* reduced-density amorphous InGaZnO4 (ρ = 4.75 g cm⁻³), O atom (bonded to 1 In, 1 Ga and 2 Zn at 1.85 to 2.42 Å), pristine, quenched model 6: r2SCAN with semicore states (remark: such values missed their lab check; a learned potential made the glass) quadrupole coupling C_Q of ¹⁷O 2.60 MHz
* amorphous In-Ga-Zn oxide (In:Ga:Zn = 4:2:3), O atom (bonded to 1 In, 2 Ga and 1 Zn at 1.96 to 2.40 Å), defect-free, quenched sample 5: HSE06 on r2SCAN geometries (remark: such values missed their lab check; a learned potential made the glass) quadrupole coupling C_Q of ¹⁷O -2.24 MHz